Simulation summary

N on O's site near the interface of amorphous Al2O3 on amorphous InGaZnO4, 6.6 Å into the amorphous InGaZnO4 from interface 2 by TASK (remark: one site in one model; includes a wider rearrangement of the stack; an unsure charge correction; the same calculation in HSE06 missed its lab check) → (+5/-1) charge transition level above the VBM of amorphous InGaZnO₄ 1.06 eV
interstitial gallium near the interface between amorphous SiO₂ and amorphous InGaZnO₄ in model 2, depth of 2.3 Å in amorphous SiO₂ from interface 2, 5 O neighbor(s) in charge state +3, 1 O neighbor(s) in charge state +1 by hybrid DFT (HSE06) (remark: one site in one model; a metastable level; its depth differs with its charge; this method missed its lab check) → (+2/+1) charge transition level above the VBM of amorphous InGaZnO₄ 1.78 eV, conduction band minimum of amorphous InGaZnO₄ minus the (+2/+1) charge transition level 0.84 eV, (+2/+1) charge transition level above the VBM of amorphous SiO₂ 2.63 eV, conduction band minimum of amorphous SiO₂ minus the (+2/+1) charge transition level 4.84 eV
Zn on Hf's site near the interface of amorphous HfO2 on amorphous InGaZnO4, 2.6 Å into the amorphous HfO2 from interface 2, at a site bonded to 6 O by DFT (r2SCAN) (remark: one site in one model; a metastable level in HSE06; the glass itself may hold the carrier; includes a wider rearrangement of the stack; involves a charge at which the stack's own anions bond to each other; not converged with the cell's size; the same calculation in HSE06 missed its lab check) → (+1/0) charge transition level above the VBM of amorphous InGaZnO₄ 0.87 eV